DFT results

1. aqueous [WO2(C6H4NO2)(OH)(H2O)], octahedral, singlet, ligand bound by 1 carboxyl O and 1 ring N; ligand, in any protonation state: picolinate: B3LYP-D4/C-PCM with 12 explicit outer waters dav(W–O_carboxyl) 2.047 angstrom, dav(W–N_ring) 2.326 angstrom, mean W=O distance 1.739 angstrom, mean bond length ⟨W–OH⟩ 1.903 angstrom, W–water bond distance (avg.) 2.329 angstrom, count of donated hydrogen bonds to outer-sphere water 3